DFT results

HSE12s gives the (100) surface of MnFe₂Pt intermetallic [I4/mmm] (7.2 Å film) (remark: not the ground state) a mean density of states in a window of roughly ±0.2 eV centred on EF of 0.236 states/eV per atom, a spin polarization near the Fermi level of 6.07 % and a largest single-site spin moment (m_max) of 4.442 μB.
DFT (LDA) predicts that the ordered Ba₀.₅Sr₀.₅F(112̄0) surface [R3̄m] (11.0 Å film) has a mean density of states in a window of roughly ±0.2 eV centred on EF of 0.315 states/eV per atom.
DFT-HSE06 gives the (110) surface of Hf₂TaNi intermetallic [P4/mmm] (13.2 Å film) a mean density of states in a window of roughly ±0.2 eV centred on EF of 0.639 states/eV per atom.
DFT-r2SCAN predicts that calcium zirconium phosphide (CaZrP) [P4/nmm] has a mean density of states in a window of roughly ±0.2 eV centred on EF of 0.258 states/eV per atom.